Simulation summary

Compound & Symmetry & Functional & Remark & Result \\
\hline
BiInSn$_{2}$Te$_{5}$ & No. 36 & r2SCAN shifted to the HSE06 gap with spin–orbit coupling & - & theoretical onset–gap separation (E$_{onset}$ − E$_{gap}$) 0.11 eV; energy at which direct absorption first reaches 10 per micrometre 1.20 eV; direct optical absorption coefficient α at λ = 589 nm 56 per μm; ideal solar cell efficiency for a 0.5 μm thick absorber with direct absorption only 23.8 % \\
Mn$_{2}$Na$_{2}$S$_{6}$Ti & No. 12 & DFT-HSE06 & - & theoretical direct gap E$_{g}$^dir 1.48 eV \\
In$_{2}$MgNi$_{3}$ & No. 191 & DFT-r2SCAN & metallic, and in good metals electrons carry most of the heat & B/G 2.24; v$_{l}$ 4.91 km/s; transverse elastic wave velocity v$_{t}$ 2.60 km/s; average sound speed v$_{avg}$ 2.90 km/s; Debye temperature θ$_{D}$ 338 K; κ$_{L}$,min 0.86 W m-1 K-1 \\
Ca$_{3}$In$_{2}$P$_{4}$ & No. 58 & DFT-HSE06 & - & theoretical E$_{gap}$ 1.48 eV \\
Ge$_{2}$In$_{3}$PtSr$_{3}$ & No. 189 & DFT-r2SCAN & - & real part of the dielectric function at 633 nm -1.5; ε$_{2}$ at 633 nm 28 \\
As$_{5}$ITe$_{7}$ & No. 8 & r2SCAN+rVV10 & - & CBM effective mass 0.22 m_e \\
GaGe$_{2}$Ni$_{7}$ & No. 139 & DFT-r2SCAN & - & Ni 3d partial density of states at the Fermi level per eV per Ni atom 0.41; Ga 4s partial density of states at the Fermi level per eV per Ga atom 0.031; Ga 4p partial density of states at the Fermi level per eV per Ga atom 0.19; Ge 4s partial density of states at the Fermi level per eV per Ge atom 0.040; Ge 4p partial density of states at the Fermi level per eV per Ge atom 0.26 \\
CaF$_{5}$Y & No. 15 & DFT-r2SCAN & - & occupation n_4d per Y atom 1.0; VBM-referenced center of mass of the occupied Y 4d partial DOS -2.33 eV; occupation n_2p per F atom 5.7; VBM-referenced center of mass of the occupied F 2p partial DOS -1.44 eV \\
B$_{4}$Fe & No. 194 & DFT-r2SCAN & - & interband ε$_{2}$ at 0.5 eV 7.4; interband ε$_{2}$ at 0.75 eV 13; interband ε$_{2}$ at 1 eV 22; interband ε$_{2}$ at 1.25 eV 24; interband ε$_{2}$ at 1.5 eV 18; interband ε$_{2}$ at 2 eV 18 \\
ordered MgIn$_{1.75}$Al$_{0.25}$ & No. 164 & DFT-r2SCAN & - & ⟨V$_{Bader}$⟩(Mg) 8.7 Å³; ⟨V$_{Bader}$⟩(In) 32.7 Å³; ⟨V$_{Bader}$⟩(Al) 17.9 Å³ \\
AuGaZn$_{3}$ & No. 4 & DFT-r2SCAN & - & volume-normalised absorption cross-section of a small spherical particle in water over 400–700 nm 7.9 μm²/μm³; volume-normalised absorption cross-section of a small spherical particle in water over 700–1350 nm 2.5 μm²/μm³ \\
CuLa$_{2}$NP & No. 11 & DFT-r2SCAN & - & theoretical E$_{gap}$ 0.00 eV \\